Calculated properties

hcp Mg (P63/mmc), at 1 GPa by MEAM (force field) (remark: without LO-TO splitting) → ω<sub>max</sub>(Γ) 260 cm⁻¹ [measured: Mg (hcp, P63/mmc) at ambient pressure: highest zone-centre phonon 7.23 THz (290 K, Γ3+ mode, from force-constant fit to measured phonon data)]